ScInAl₂O₆ in #146 | r²SCAN (remark: doubtful: it includes the strain energy of another functional's geometry) | excess enthalpy over a mechanical mixture of R3c InAlO₃ and R3c ScAlO₃ 3.964 meV per atom